The reaction O-H* + GeCl4 + NMe3 → O-GeCl3* + NMe3·HCl (first ligand exchange) on OH-terminated α-cristobalite SiO₂(101) with 4.9 OH nm⁻² as single silanols (simulation box cross-sectional area: 1.63 nm2) was studied in transition-state theory on rev-vdW-DF2//r2SCAN+rVV10 (remark: r2SCAN+rVV10 missed its lab check on barriers; the products lie above the transition state), where its decadic logarithm of the unimolecular rate constant (s⁻¹) for reaction of the adsorbed complex at 100 °C equals 3.2, its decadic logarithm of the unimolecular rate constant (s⁻¹) for reaction of the adsorbed complex at 200 °C equals 5.0, its decadic logarithm of the unimolecular rate constant (s⁻¹) for reaction of the adsorbed complex at 300 °C equals 6.1 and its decadic logarithm of the unimolecular rate constant (s⁻¹) for reaction of the adsorbed complex at 400 °C equals 6.9. The etch step (*N)2(*NH)SiCl + HF(g) + H2O(g) → (*N)2SiClF + *NH2 + H2O(g) (HF breaking the Si-N back bond (to *NH), with H2O as the proton's relay) on β-Si₃N₄(0001) surface with 6.0 Cl atoms and 6.0 NH groups per nm² (simulation box with 1.50 nm² in-plane area) was studied in transition-state theory on r2SCAN+rVV10 (remark: this method missed its lab check on barriers; a lower path may exist; the path runs on past a lower adduct), where its decadic logarithm of the barrier-crossing rate constant in s⁻¹ from the adsorbed state at 25 °C equals -26.3, its decadic logarithm of the barrier-crossing rate constant in s⁻¹ from the adsorbed state at 250 °C equals -11.2 and its decadic logarithm of the barrier-crossing rate constant in s⁻¹ from the adsorbed state at 600 °C equals -3.3.